Calculated properties

Compound & System & Method & Remark & Hf 4f7/2 BE (vs. E_vac of the adsorbate-free surface, one-point calibration to experiment) [eV] \\
\hline
HfO₂ (amorphous, 6.7 surface OH per nm²) & surface Hf atom (bonded to 6 O, and to O of the adsorbate; 3.3 Å below the adsorbate-free surface's top heavy atom; one of 2 alike) beside intact adsorbed Ti(OMe)4, adsorption density 0.84 nm⁻² & r²SCAN ΔSCF on r²SCAN+rVV10 geometries & its lab check passed, but had no case like this; one small patch, and a learned potential made the glass; its calibration, in a metal, may not carry over; a bond of the surface opens; less sure for a transition metal in a compound & 20.51 \\